First-principles data

Crystal & Symmetry & Case & Method & Remark & Result \\
\hline
tetragonal germanium dioxide & - & gallium–arsenic defect pair (GaGe–AsGe), energetically preferred configuration in each charge state & r²SCAN & not checked against measurements & lowest principal value of the force dipole tensor at defect charge q = 0 (positive when it dilates the crystal) 2.1 eV; intermediate principal elastic dipole component, charge 0 (sign convention: positive = expansive) 2.3 eV; largest principal value of the elastic dipole tensor in charge state 0 (positive for lattice expansion) 2.7 eV \\
c-boron nitride & - & cobalt interstitial ($\mathrm{Co_{i}}$), most stable configuration on the diffusion path & r²SCAN & a rival form or path lies close; not checked against measurements & P$_{min}$ (q = +1, E$_{F}$ at VBM), lowest principal value of the elastic dipole tensor P$_{ij}$ (P > 0 for expansion) 28.3 eV; intermediate principal double-force moment of the defect (elastic dipole, positive = expansive), charge +1, Fermi level at the top of the valence band 41.2 eV; maximum eigenvalue of the elastic dipole tensor P$_{ij}$ for q = +1 and E$_{F}$ = E$_{VBM}$ (positive = expansive) 41.2 eV \\
cassiterite (tin dioxide) & - & substitutional antimony on the tin site (SbSn), energetically preferred configuration in each charge state & r²SCAN & not checked against measurements & P$_{min}$ (q = +1, E$_{F}$ at VBM), lowest principal value of the elastic dipole tensor P$_{ij}$ (P > 0 for expansion) -6.0 eV; intermediate principal double-force moment of the defect (elastic dipole, positive = expansive), charge +1, Fermi level at the top of the valence band -3.7 eV; maximum eigenvalue of the elastic dipole tensor P$_{ij}$ for q = +1 and E$_{F}$ = E$_{VBM}$ (positive = expansive) -1.2 eV \\
disilicon dinitride oxide & Cmc2$_{1}$ & vacancy–aluminum defect pair (VO–AlSi), energetically preferred configuration in each charge state & HSE & not checked against measurements & P$_{min}$ (q = -1, E$_{F}$ at VBM), lowest principal value of the elastic dipole tensor P$_{ij}$ (P > 0 for expansion) -5.2 eV; intermediate principal double-force moment of the defect (elastic dipole, positive = expansive), charge -1, Fermi level at the top of the valence band 1.9 eV; maximum eigenvalue of the elastic dipole tensor P$_{ij}$ for q = -1 and E$_{F}$ = E$_{VBM}$ (positive = expansive) 5.1 eV \\
cubic Y2O3 & Ia-3 & interstitial Fe, in the lowest form on its migration path & HSE & the supercell may bias an open shell's anisotropy; not checked against measurements & P$_{min}$ (q = +3, E$_{F}$ at VBM), lowest principal value of the elastic dipole tensor P$_{ij}$ (P > 0 for expansion) 13.5 eV; intermediate principal double-force moment of the defect (elastic dipole, positive = expansive), charge +3, Fermi level at the top of the valence band 14.8 eV; maximum eigenvalue of the elastic dipole tensor P$_{ij}$ for q = +3 and E$_{F}$ = E$_{VBM}$ (positive = expansive) 17.6 eV \\
beta-silicon nitride & - & titanium–silicon defect pair (TiSi–SiN), energetically preferred configuration in each charge state & DD-r²SCAN & not checked against measurements & P$_{min}$ (q = +1, E$_{F}$ at VBM), lowest principal value of the elastic dipole tensor P$_{ij}$ (P > 0 for expansion) 17.1 eV; intermediate principal double-force moment of the defect (elastic dipole, positive = expansive), charge +1, Fermi level at the top of the valence band 25.4 eV; maximum eigenvalue of the elastic dipole tensor P$_{ij}$ for q = +1 and E$_{F}$ = E$_{VBM}$ (positive = expansive) 45.7 eV \\
α-alumina & R-3c & vacancy–chlorine defect pair (VAl–ClO), energetically preferred configuration in each charge state & DD-r²SCAN & the spin is unsure; not checked against measurements & lowest principal value of the force dipole tensor at defect charge q = 0 (positive when it dilates the crystal) 7.2 eV; intermediate principal elastic dipole component, charge 0 (sign convention: positive = expansive) 7.9 eV; largest principal value of the elastic dipole tensor in charge state 0 (positive for lattice expansion) 29.0 eV \\
gallium arsenide & - & substitutional tungsten on the gallium site (WGa), energetically preferred configuration in each charge state & r²SCAN & the spin is unsure & lowest principal value of the force dipole tensor at defect charge q = 0 (positive when it dilates the crystal) 1.1 eV; intermediate principal elastic dipole component, charge 0 (sign convention: positive = expansive) 1.1 eV; largest principal value of the elastic dipole tensor in charge state 0 (positive for lattice expansion) 2.4 eV \\
zinc-blende ZnS & - & substitutional cobalt on the zinc site (CoZn), energetically preferred configuration in each charge state & HSE & not checked against measurements & P$_{min}$ (q = -1, E$_{F}$ at VBM), lowest principal value of the elastic dipole tensor P$_{ij}$ (P > 0 for expansion) -2.1 eV; intermediate principal double-force moment of the defect (elastic dipole, positive = expansive), charge -1, Fermi level at the top of the valence band -2.1 eV; maximum eigenvalue of the elastic dipole tensor P$_{ij}$ for q = -1 and E$_{F}$ = E$_{VBM}$ (positive = expansive) -0.6 eV \\
baddeleyite-type hafnium oxide & - & tantalum interstitial ($\mathrm{Ta_{i}}$), energetically preferred configuration in each charge state & r²SCAN & the supercell may bias an open shell's anisotropy; not checked against measurements & lowest principal value of the force dipole tensor at defect charge q = 0 (positive when it dilates the crystal) 5.6 eV; intermediate principal elastic dipole component, charge 0 (sign convention: positive = expansive) 17.2 eV; largest principal value of the elastic dipole tensor in charge state 0 (positive for lattice expansion) 27.1 eV \\
wurtzite GaN & P63mc & Os on Ga's site, in its lowest form at each charge & HSE & not checked against measurements & lowest principal value of the force dipole tensor at defect charge q = 0 (positive when it dilates the crystal) 1.3 eV; intermediate principal elastic dipole component, charge 0 (sign convention: positive = expansive) 3.7 eV; largest principal value of the elastic dipole tensor in charge state 0 (positive for lattice expansion) 9.3 eV \\
cubic boron arsenide & - & sulfur interstitial ($\mathrm{S_{i}}$), most stable configuration on the diffusion path & r²SCAN & not checked against measurements & lowest principal value of the force dipole tensor at defect charge q = 0 (positive when it dilates the crystal) 7.2 eV; intermediate principal elastic dipole component, charge 0 (sign convention: positive = expansive) 11.4 eV; largest principal value of the elastic dipole tensor in charge state 0 (positive for lattice expansion) 42.1 eV \\
cuprite cuprous oxide & - & sulfur interstitial ($\mathrm{S_{i}}$), most stable configuration on the diffusion path & GGA-PBEsol & a rival form or path lies close; the supercell may bias an open shell's anisotropy; depends on the cell's size; not checked against measurements & lowest principal value of the force dipole tensor at defect charge q = 0 (positive when it dilates the crystal) 12.9 eV; intermediate principal elastic dipole component, charge 0 (sign convention: positive = expansive) 14.2 eV; largest principal value of the elastic dipole tensor in charge state 0 (positive for lattice expansion) 15.6 eV \\
HfZrO4 & Pc & Al on Hf's site next to La on Hf's site, an ordered alloy, in its lowest form at each charge & DD-r²SCAN & not checked against measurements & P$_{min}$ (q = -2, E$_{F}$ at VBM), lowest principal value of the elastic dipole tensor P$_{ij}$ (P > 0 for expansion) 4.1 eV; intermediate principal double-force moment of the defect (elastic dipole, positive = expansive), charge -2, Fermi level at the top of the valence band 15.1 eV; maximum eigenvalue of the elastic dipole tensor P$_{ij}$ for q = -2 and E$_{F}$ = E$_{VBM}$ (positive = expansive) 24.3 eV \\
rhombohedral LaAlO3 & R-3c & Ca on La's site next to Mg on Al's site, in its lowest form at each charge & r²SCAN & rough, as the host's stress is far from linear; the pair may not be bound; not checked against measurements & P$_{min}$ (q = -2, E$_{F}$ at VBM), lowest principal value of the elastic dipole tensor P$_{ij}$ (P > 0 for expansion) 6.9 eV; intermediate principal double-force moment of the defect (elastic dipole, positive = expansive), charge -2, Fermi level at the top of the valence band 7.2 eV; maximum eigenvalue of the elastic dipole tensor P$_{ij}$ for q = -2 and E$_{F}$ = E$_{VBM}$ (positive = expansive) 7.2 eV \\
β-gallium oxide & - & oxygen–indium defect pair ($\mathrm{O_{i}}$–$\mathrm{In_{Ga}}$), energetically preferred configuration in each charge state & HSE & the pair may not be bound; not checked against measurements & lowest principal value of the force dipole tensor at defect charge q = 0 (positive when it dilates the crystal) 14.0 eV; intermediate principal elastic dipole component, charge 0 (sign convention: positive = expansive) 19.5 eV; largest principal value of the elastic dipole tensor in charge state 0 (positive for lattice expansion) 21.2 eV \\
anatase (titanium dioxide) & - & hafnium interstitial ($\mathrm{Hf_{i}}$), most stable configuration on the diffusion path & GGA-PBEsol & not checked against measurements & P$_{min}$ (q = +4, E$_{F}$ at VBM), lowest principal value of the elastic dipole tensor P$_{ij}$ (P > 0 for expansion) 25.2 eV; intermediate principal double-force moment of the defect (elastic dipole, positive = expansive), charge +4, Fermi level at the top of the valence band 35.1 eV; maximum eigenvalue of the elastic dipole tensor P$_{ij}$ for q = +4 and E$_{F}$ = E$_{VBM}$ (positive = expansive) 36.7 eV \\
cubic Sc2O3 & Ia-3 & Al on Sc's site next to F on O's site, in its lowest form at each charge & HSE & not checked against measurements & P$_{min}$ (q = -1, E$_{F}$ at VBM), lowest principal value of the elastic dipole tensor P$_{ij}$ (P > 0 for expansion) -6.4 eV; intermediate principal double-force moment of the defect (elastic dipole, positive = expansive), charge -1, Fermi level at the top of the valence band -1.5 eV; maximum eigenvalue of the elastic dipole tensor P$_{ij}$ for q = -1 and E$_{F}$ = E$_{VBM}$ (positive = expansive) -0.6 eV \\
A-type lanthanum oxide & - & zirconium–fluorine defect pair (ZrLa–FO), energetically preferred configuration in each charge state & DD-r²SCAN & not checked against measurements & P$_{min}$ (q = +2, E$_{F}$ at VBM), lowest principal value of the elastic dipole tensor P$_{ij}$ (P > 0 for expansion) -7.5 eV; intermediate principal double-force moment of the defect (elastic dipole, positive = expansive), charge +2, Fermi level at the top of the valence band -4.2 eV; maximum eigenvalue of the elastic dipole tensor P$_{ij}$ for q = +2 and E$_{F}$ = E$_{VBM}$ (positive = expansive) -0.1 eV \\
diamond cubic Si & Fd-3m & C on Si's site next to Te on Si's site, in its lowest form at each charge & r²SCAN & - & P$_{min}$ (q = +1, E$_{F}$ at VBM), lowest principal value of the elastic dipole tensor P$_{ij}$ (P > 0 for expansion) -8.5 eV; intermediate principal double-force moment of the defect (elastic dipole, positive = expansive), charge +1, Fermi level at the top of the valence band -8.5 eV; maximum eigenvalue of the elastic dipole tensor P$_{ij}$ for q = +1 and E$_{F}$ = E$_{VBM}$ (positive = expansive) 7.4 eV \\
4H-silicon carbide & - & fluorine–sulfur defect pair ($\mathrm{F_{i}}$–$\mathrm{S_{C}}$), energetically preferred configuration in each charge state & HSE & not checked against measurements & P$_{min}$ (q = +1, E$_{F}$ at VBM), lowest principal value of the elastic dipole tensor P$_{ij}$ (P > 0 for expansion) 23.3 eV; intermediate principal double-force moment of the defect (elastic dipole, positive = expansive), charge +1, Fermi level at the top of the valence band 25.5 eV; maximum eigenvalue of the elastic dipole tensor P$_{ij}$ for q = +1 and E$_{F}$ = E$_{VBM}$ (positive = expansive) 25.9 eV \\
m-zirconia & - & tantalum–chlorine defect pair (TaZr–ClO), energetically preferred configuration in each charge state & r²SCAN & the supercell may bias an open shell's anisotropy; not checked against measurements & lowest principal value of the force dipole tensor at defect charge q = 0 (positive when it dilates the crystal) -2.4 eV; intermediate principal elastic dipole component, charge 0 (sign convention: positive = expansive) 2.2 eV; largest principal value of the elastic dipole tensor in charge state 0 (positive for lattice expansion) 17.0 eV \\
α-quartz SiO2 & P3221 & Hf on Si's site next to interstitial O, in its lowest form at each charge & DD-r²SCAN & depends on the cell's size; not checked against measurements & P$_{min}$ (q = -2, E$_{F}$ at VBM), lowest principal value of the elastic dipole tensor P$_{ij}$ (P > 0 for expansion) 0.3 eV; intermediate principal double-force moment of the defect (elastic dipole, positive = expansive), charge -2, Fermi level at the top of the valence band 13.6 eV; maximum eigenvalue of the elastic dipole tensor P$_{ij}$ for q = -2 and E$_{F}$ = E$_{VBM}$ (positive = expansive) 16.0 eV \\
wurtzite BeO & P63mc & B on Be's site next to a vacancy of Be, in its lowest form at each charge & DD-r²SCAN & not checked against measurements & P$_{min}$ (q = -1, E$_{F}$ at VBM), lowest principal value of the elastic dipole tensor P$_{ij}$ (P > 0 for expansion) -2.9 eV; intermediate principal double-force moment of the defect (elastic dipole, positive = expansive), charge -1, Fermi level at the top of the valence band 3.1 eV; maximum eigenvalue of the elastic dipole tensor P$_{ij}$ for q = -1 and E$_{F}$ = E$_{VBM}$ (positive = expansive) 3.3 eV \\
bixbyite indium oxide & Ia-3 & nitrogen–gallium defect pair (NO–GaIn), energetically preferred configuration in each charge state & DD-r²SCAN & not checked against measurements & P$_{min}$ (q = +1, E$_{F}$ at VBM), lowest principal value of the elastic dipole tensor P$_{ij}$ (P > 0 for expansion) -13.7 eV; intermediate principal double-force moment of the defect (elastic dipole, positive = expansive), charge +1, Fermi level at the top of the valence band -4.8 eV; maximum eigenvalue of the elastic dipole tensor P$_{ij}$ for q = +1 and E$_{F}$ = E$_{VBM}$ (positive = expansive) 3.0 eV \\
CuAu-I ordered InGaAs2 & P-4m2 & Sb on Ga's site, an ordered alloy, in its lowest form at each charge & DD-r²SCAN & not checked against measurements & P$_{min}$ (q = +2, E$_{F}$ at VBM), lowest principal value of the elastic dipole tensor P$_{ij}$ (P > 0 for expansion) 4.2 eV; intermediate principal double-force moment of the defect (elastic dipole, positive = expansive), charge +2, Fermi level at the top of the valence band 9.3 eV; maximum eigenvalue of the elastic dipole tensor P$_{ij}$ for q = +2 and E$_{F}$ = E$_{VBM}$ (positive = expansive) 9.3 eV \\
HfSiO4 & I41/amd & B on Si's site next to P on Si's site, in its lowest form at each charge & DD-r²SCAN & the supercell may bias an open shell's anisotropy; not checked against measurements & P$_{min}$ (q = +1, E$_{F}$ at VBM), lowest principal value of the elastic dipole tensor P$_{ij}$ (P > 0 for expansion) -20.4 eV; intermediate principal double-force moment of the defect (elastic dipole, positive = expansive), charge +1, Fermi level at the top of the valence band -12.0 eV; maximum eigenvalue of the elastic dipole tensor P$_{ij}$ for q = +1 and E$_{F}$ = E$_{VBM}$ (positive = expansive) -4.8 eV \\
wurtzite ZnO & No. 186 & Tc-on-Zn substitution, in its lowest form at each charge & DD-r²SCAN & not checked against measurements & P$_{min}$ (q = +3, E$_{F}$ at VBM), lowest principal value of the elastic dipole tensor P$_{ij}$ (P > 0 for expansion) 11.1 eV; intermediate principal double-force moment of the defect (elastic dipole, positive = expansive), charge +3, Fermi level at the top of the valence band 18.7 eV; maximum eigenvalue of the elastic dipole tensor P$_{ij}$ for q = +3 and E$_{F}$ = E$_{VBM}$ (positive = expansive) 18.7 eV \\
gallium phosphide & - & zinc–oxygen defect pair (ZnGa–OP), energetically preferred configuration in each charge state & DD-r²SCAN & the pair may not be bound; not checked against measurements & P$_{min}$ (q = -2, E$_{F}$ at VBM), lowest principal value of the elastic dipole tensor P$_{ij}$ (P > 0 for expansion) -15.8 eV; intermediate principal double-force moment of the defect (elastic dipole, positive = expansive), charge -2, Fermi level at the top of the valence band -10.7 eV; maximum eigenvalue of the elastic dipole tensor P$_{ij}$ for q = -2 and E$_{F}$ = E$_{VBM}$ (positive = expansive) 2.4 eV \\
magnesium oxide & - & palladium interstitial ($\mathrm{Pd_{i}}$), most stable configuration on the diffusion path & GGA-PBEsol & not checked against measurements & lowest principal value of the force dipole tensor at defect charge q = 0 (positive when it dilates the crystal) 21.2 eV; intermediate principal elastic dipole component, charge 0 (sign convention: positive = expansive) 32.7 eV; largest principal value of the elastic dipole tensor in charge state 0 (positive for lattice expansion) 42.5 eV \\
zinc-blende CdTe & F-43m & vacancy of Cd next to a vacancy of Te, in its lowest form at each charge & HSE & not checked against measurements & lowest principal value of the force dipole tensor at defect charge q = 0 (positive when it dilates the crystal) -1.3 eV; intermediate principal elastic dipole component, charge 0 (sign convention: positive = expansive) -0.1 eV; largest principal value of the elastic dipole tensor in charge state 0 (positive for lattice expansion) -0.1 eV \\
zirconium silicate & I4$_{1}$/amd & vacancy–phosphorus defect pair (VZr–PSi), energetically preferred configuration in each charge state & DD-r²SCAN & not checked against measurements & P$_{min}$ (q = -1, E$_{F}$ at VBM), lowest principal value of the elastic dipole tensor P$_{ij}$ (P > 0 for expansion) -5.2 eV; intermediate principal double-force moment of the defect (elastic dipole, positive = expansive), charge -1, Fermi level at the top of the valence band 6.8 eV; maximum eigenvalue of the elastic dipole tensor P$_{ij}$ for q = -1 and E$_{F}$ = E$_{VBM}$ (positive = expansive) 11.9 eV \\